Simulation summary

We ran r²SCAN on Al3VO6 (space group Cm) and found that its magnetic moment per atom is 0.2 μ_B/atom. When the point defect V<sub>S</sub><sup>0</sup> (next to 6 Y) in MgY<sub>2</sub>S<sub>3</sub> (magnesium yttrium sulfide) (space group P-3m1) (periodic cell with 24 atoms) is calculated with r²SCAN, the N(E) within ~0.4 eV of E<sub>F</sub> is 0.331 states/eV per atom.